We ran PBEsol+SOC on tetragonal Co₂RuScC in P4/mmm, #123 (biaxial ε∥ = -1%, (001) plane) and found that its near-Fermi-level density of states (DOS, window half-width ≈ 0.2 eV) is 0.436 states/eV per atom, its max. atomic spin moment ms is 0.514 Bohr magnetons and its largest single-atom μ_orb (magnitude) is 0.009 Bohr magnetons.
When cubic Co₂Mn in Fd-3m, #227 is calculated with HSE06 hybrid DFT, the near-Fermi-level density of states (DOS, window half-width ≈ 0.2 eV) is 0.342 states/eV per atom, the spin polarisation in the vicinity of the Fermi level is -33.99 %, the C11 is -133.1 GPa, the C12 is 229.8 GPa, the C44 is -115.0 GPa and the max. atomic spin moment ms is 4.109 Bohr magnetons.
We ran HSE06 hybrid DFT on orthorhombic ordered YSb₀.₂P₀.₈ in Immm, #71 and found that its near-Fermi-level density of states (DOS, window half-width ≈ 0.2 eV) is 0.076 states/eV per atom.
When trigonal Ti₂TaSiC₄ in P3m1, #156 is calculated with r2SCAN meta-GGA, the near-Fermi-level density of states (DOS, window half-width ≈ 0.2 eV) is 0.331 states/eV per atom.
We ran GGA-PBEsol on monoclinic Ti₄NO in P2/m, #10 and found that its near-Fermi-level density of states (DOS, window half-width ≈ 0.2 eV) is 0.733 states/eV per atom, its Voigt–Reuss–Hill shear modulus is 96.99 GPa, its Young's modulus (Voigt–Reuss–Hill average) is 249.2 GPa, its Voigt-Reuss-Hill Poisson ratio ν_VRH is 0.285, its longitudinal sound velocity vl (polycrystalline) is 7.936 km s⁻¹ and its transverse acoustic velocity vT in polycrystalline form is 4.354 km s⁻¹.
When tetragonal ZrSc₂Mg in P4/mmm, #123 is calculated with GGA-PBEsol, the near-Fermi-level density of states (DOS, window half-width ≈ 0.2 eV) is 1.149 states/eV per atom, the ⟨vF⟩ is 2.224 10⁵ m/s, the Voigt–Reuss–Hill shear modulus is 31.44 GPa, the Young's modulus (Voigt–Reuss–Hill average) is 80.09 GPa, the C11 is 105.9 GPa and the C12 is 27.44 GPa.
When tetragonal Mo₂V in I4/mmm, #139 is calculated with r2SCAN meta-GGA, the near-Fermi-level density of states (DOS, window half-width ≈ 0.2 eV) is 0.492 states/eV per atom and the ⟨vF⟩ is 6.933 10⁵ m/s.
We ran PBEsol+SOC on hexagonal RuB in P6₃/mmc, #194 and found that its near-Fermi-level density of states (DOS, window half-width ≈ 0.2 eV) is 0.773 states/eV per atom and its ⟨vF⟩ is 3.797 10⁵ m/s.
When tetragonal AgIrTi₄ in P4/mmm, #123 is calculated with GGA-PBEsol, the near-Fermi-level density of states (DOS, window half-width ≈ 0.2 eV) is 0.533 states/eV per atom, the Voigt–Reuss–Hill shear modulus is 72.99 GPa, the Young's modulus (Voigt–Reuss–Hill average) is 188.8 GPa, the C11 is 267.6 GPa, the C12 is 91.17 GPa and the C13 is 122.5 GPa.
When rhombohedral GaTi₂N in R-3m, #166 (at 5 gigapascals) is calculated with HSE06 hybrid DFT, the near-Fermi-level density of states (DOS, window half-width ≈ 0.2 eV) is 0.280 states/eV per atom and the ⟨vF⟩ is 4.516 10⁵ m/s.
When cubic Ir₇Ti in Fm-3m, #225 is calculated with PBEsol+SOC, the near-Fermi-level density of states (DOS, window half-width ≈ 0.2 eV) is 0.683 states/eV per atom.
We ran HSE03+SOC on tetragonal Ta₄C in I4₁/amd, #141 (keeping the V₄C lattice) and found that its near-Fermi-level density of states (DOS, window half-width ≈ 0.2 eV) is 0.445 states/eV per atom.